formula; space group; case; functional; remark; result
GaN (gallium mononitride); -; indium on the gallium site neighboring a vacancy on the gallium sublattice, net spin 3 μB at charge 0 and 2 μB at charge -1; DD-r2SCAN; the spin is unsure; "ΔQ in the one-dimensional configuration coordinate diagram (0/-1) 1.92 amu^½ Å; ΔR_max between charge states 0 and -1 0.11 Å"
alpha-aluminum(III) oxide; R-3c; silicon on the aluminum site, net spin 0 μB at charge -1 and 1 μB at charge -2; DFT-r2SCAN; it has rearranged away from the named sites; "ΔQ in the one-dimensional configuration coordinate diagram (-1/-2) 3.35 amu^½ Å; ΔR_max between charge states -1 and -2 0.39 Å"